Calculated properties

Compound; Case; Theory; Remark; Result
zinc-blende-type GaN alloyed with Zn and Ge at cation fractions of 25% and 25%, respectively; no applied stress, one SQS realization with cell contents Ga24Zn12Ge12N48; r²SCAN+rVV10; -; "mean Ga charge state from Bader partitioning, positive for electron loss 1.66 e; mean Ge charge state from Bader partitioning, positive for electron loss 2.06 e; mean Zn charge state from Bader partitioning, positive for electron loss 1.11 e; mean N charge state from Bader partitioning, positive for electron loss -1.62 e"
a-GaSnZnO_x (Ga:Sn:Zn = 1:2:4); -; r2SCAN; "a learned potential made the glass; not checked against measurements"; "mean Bader partial charge of gallium 1.95 e; mean Bader partial charge of tin 2.53 e; mean Bader partial charge of zinc 1.32 e; mean Bader partial charge of oxygen -1.29 e"